DFT results

Formula, Symmetry, Case, Theory, Remark, γ_surf [J m⁻²]
chalcopyrite CdSnSb2, -, "(1 1 0) slab, 13.8 Å slab", DFT (PBEsol), -, 0.46
Hf5Fe4Cu, P4/mmm, "(1 0 1) slab, 6.1 Å slab", MACE-MPA-0 (machine-learned potential), -, 2.33
HfZr2Ga2, P4/mbm, "(1 0 0) slab, 10.8 Å slab", r2SCAN meta-GGA, -, 2.21
Co2PtNi2, I4/mmm, "(1 1 0) slab, 7.3 Å slab", r2SCAN meta-GGA, -, 2.25
ordered InCl0.6I0.4, C2/m, "(0 1 0) slab, 4.8 Å slab", r2SCAN meta-GGA, -, 0.06
orthorhombic antiperovskite Ba3SiO, -, "(0 0 1) slab, 7.4 Å slab", SG4, doubtful: it includes the strain energy of another functional's geometry, 0.39
MgZn2N2, P-3m1, "(10-11) surface, 12.8 Å film", r2SCAN meta-GGA, -, 1.14
Ti3Cu4Al2, P-3m1, "(11-20) slab, 4.2 Å slab", SevenNet-l3i5 (machine-learned potential), -, 1.41
LaYSeS, R3m, "(11-20) slab, 4.0 Å slab", PET-OMat-S (machine-learned potential), -, 0.88
Ta5Rh4Pd, P4/mmm, "(1 0 1) slab, 5.6 Å slab", MACE-MPA-0 (machine-learned potential), -, 2.34
LiUN2, I4_1/amd, "(0 0 1) slab, 11.0 Å slab", PBEsol+D3(BJ), doubtful: it includes the strain energy of another functional's geometry, 1.37
Ni4Au2Sn7, C2/m, "(1 0 0) slab, 19.7 Å slab", r2SCAN+rVV10, -, 1.15